GaN (0001) face bearing NH<sub>3</sub> on one in four first-layer Ga atoms and NH<sub>2</sub> on all the others, once it has adsorbed 5.7 HCl/nm², 1.05 nm^2 surface supercell by r²SCAN+rVV10 (remark: a rebuilt layer, which a real surface needn't reach; from a provisional projection; the polar slab has an unscreened field) => back-bond strength as mean ICOHP before modification, N–Ga bonds that stay intact at surface N bonding to 1 added H -5.78 eV, mean ICOHP of the intact N–Ga back bonds after modification, for surface N bonded to 1 added H -5.56 eV